Calculated properties

Q: What does optB88-vdW give for NbRu6Ta (P4/mmm)?
A: The density of states N(E) averaged over approximately EF ± 0.4 eV is 1.102 states/eV per atom.